Simulation summary

According to HSE06 + Boltzmann transport with a constant relaxation time, Rh2B (Pnma) (r2SCAN structure, axes b < a < c) (remark: the same calculation in r2SCAN missed its lab check on Hall coefficients for a constant mean free path; a component's sign depends on the scattering that is assumed) has an ordinary Hall effect (OHE) coefficient in a weak a-axis magnetic field at 295 K (negative for electrons) of -1.95 ×10⁻¹⁰ m³/C, a 295 K ordinary Hall coeff. (low field, B along b, − for electrons, + for holes) of -2.08 ×10⁻¹⁰ m³/C, a low-field ordinary R$_{H}$ (295 K, H ∥ c) of 1.28 ×10⁻¹⁰ m³/C and an ordinary R$_{H}$ at 295 K (low-field limit, directional average, negative if electron-like) of -0.917 ×10⁻¹⁰ m³/C.
According to ωB97M-V//ωB97X-D3(BJ), gas-phase negative ion formation via e⁻ + GeFI → GeI + F⁻ (remark: not checked against measurements) has a thermochemical threshold at 0 K of 1.93 eV.
According to PBEsol, Fe (Im-3m) (in shear on (112) along [-1-11], other stresses relaxed) has a shear modulus G at small strain of 90 GPa.
At the rev-vdW-DF2 level, AlH(CH3)2 adsorbed on Al/Sc-terminated Al3Sc(111) (remark: this method missed its lab check; some starts fell apart, so it may be short-lived) shows a ΔE$_{ads}$ (negative for stable adsorption) of -1.62 eV and a ΔE$_{f}$ (vs. Al(s), CH$_{4}$(g), H$_{2}$(g)) of 0.17 eV.
At the rev-vdW-DF2 level, CHCHCC on Al/Rh-terminated RhAl(110) (remark: this method missed its lab check) shows a ΔE$_{f}$ [CH$_{4}$(g)/H$_{2}$(g) reference] of 5.89 eV.
At the r2SCAN-D4//ωB97X-D3(BJ) level, gaseous AsO (name: arsenic monoxide) (remark: not checked against measurements) shows an IE_v of 8.55 eV, an adiabatic IP of 8.51 eV, an electron affinity at the fixed neutral geometry of 1.34 eV, an electron affinity (adiabatic) of 1.47 eV and a vertical electron detachment energy of the anion of 1.52 eV.
According to RPBE at r2SCAN's lattice, sulfur at the oxygen position neighboring an oxygen interstitial (S$_\text{O}$–O$_\text{i}$) in α-quartz silica (P3$_{2}$21, trigonal) (C1 geometry, q = +1) has an O–S bond length at the defect of 1.604 angstrom.
At the ωB97M-V/C-PCM//B3LYP-D4 level, the aqueous cleavage of the Si-N bond of Si(NH2)3-NHCH3 (a cluster model of SiCN) by HF with H3O⁺ (3 further explicit waters, etchant at 1 mol/L, its parts already together, associative path) (remark: this method missed its lab check; the change with temperature is unreliable; probably overstates the barrier, as another protonated group would leave first; ωB97M-V's Si-N barriers are far below those from measured etch rates) shows a log10 of the Eyring rate constant per bond (s⁻¹) at 80 °C and 1 M preassociated etchant of 7.3.